Simulation summary

formula & case & method & remark & enthalpy change of the reaction at 298 K [eV] \\
\hline
conversion of gaseous WO2Cl2 + 3 SiH4 into solid W and gaseous SiCl2 + 2 SiO + 6 H2 & - & ωB97M(2) with measured sublimation enthalpies & the same calculation in ωB97M-V missed its lab check & 3.21 \\
reaction NiCp2(g) + H2(g) → Ni(s) + 2 CpH(g) & - & ωB97M-V with measured sublimation enthalpies & this method missed its lab check & -0.78 \\
reaction Rh(hfac)(CO)2(g) + 1/2 CH3OH(g) → Rh(s) + 1/2 Hhfac(g) + CF3CHO(g) + 1/4 C2H4(g) + 5/2 CO(g) & Hhfac: hexafluoroacetylacetone (enol), hfac: hexafluoroacetylacetonate & ωB97M-V with measured sublimation enthalpies & this method missed its lab check & 1.03 \\
reaction Ru(hfac)2(CO)2(g) + CH3CH2OH(g) → Ru(s) + 2 Hhfac(g) + CH3CHO(g) + 2 CO(g) & Hhfac: hexafluoroacetylacetone (enol), hfac: hexafluoroacetylacetonate & ωB97M-V with measured sublimation enthalpies & this method missed its lab check & 1.69 \\
reaction 3/2 [Cu(Me-amd)]2(g) + 3 [Al(CH3)2Cl]2(g) → Cu3Al(s) + 3 Al(Me-amd)Cl2(g) + 2 Al(CH3)3(g) + 6 CH3(g) & Me-amd: N,N'-dimethylacetamidinate & ωB97M(2) with measured sublimation enthalpies and rev-vdW-DF2's formation energy of the solid & the same calculation in ωB97M-V missed its lab check & 8.78 \\
the reaction MoCp(CO)2(NO)(g) + 4 H2(g) → Mo(s) + HCN(g) + 3 CO(g) + 3 CH4(g) & - & ωB97M(2) with measured sublimation enthalpies & the same calculation in ωB97M-V missed its lab check & -1.90 \\
reaction CoCp(CO)2(g) + 5/14 (CH3)3CNH2(g) → Co(s) + 15/14 CpH(g) + 5/14 CH3C(CH2)NH2(g) + 2 CO(g) & - & ωB97M-V with measured sublimation enthalpies & this method missed its lab check & 0.49 \\
reaction 5 MoCl5(g) + 37/4 SiH2Cl2(g) → Mo5Si3(s) + 25/4 SiCl4(g) + 37/2 HCl(g) & - & ωB97M(2) with measured sublimation enthalpies and rev-vdW-DF2's formation energy of the solid & the same calculation in ωB97M-V missed its lab check & -12.04 \\
reaction 11/3 AlH3(N(CH3)3)(g) + 1/2 [NiCl2]2(g) → NiAl3(s) + 2/3 AlCl3(g) + 11/3 N(CH3)3(g) + 11/2 H2(g) & - & ωB97M(2) with measured sublimation enthalpies and rev-vdW-DF2's formation energy of the solid & the same calculation in ωB97M-V missed its lab check & -3.47 \\
reaction 4 Ru(Me-amd)2(CO)2(g) + 3 SiCl4(g) + 10 H2(g) → Ru4Si3(s) + 8 CH3NCCH2(g) + 4 C2H4(g) + 8 CO(g) + 12 HCl(g) + 8 NH3(g) & Me-amd: N,N'-dimethylacetamidinate & ωB97M-V with measured sublimation enthalpies and rev-vdW-DF2's formation energy of the solid & this method missed its lab check & 19.17 \\
the reaction Cu(hfac)(cod)(g) + Zn(C2H5)2(g) → Cu(s) + Zn(C2H5)(hfac)(g) + cod(g) + 1/2 C2H4(g) + 1/2 C2H6(g) & cod: 1,5-cyclooctadiene, hfac: hexafluoroacetylacetonate & ωB97M(2) with measured sublimation enthalpies & the same calculation in ωB97M-V missed its lab check & -0.45 \\
reaction 7 Al(CH3CH(CH2)CH3)3(g) + 2 Ni(CH2CHCH2)2(g) → Ni2Al3(s) + 4 Al(CH3CH(CH2)CH3)2(CH2CHCH2)(g) + 13 CH3C(CH2)CH3(g) + 13/2 H2(g) & - & CCSD(T) with measured sublimation enthalpies and rev-vdW-DF2's formation energy of the solid & - & 4.25 \\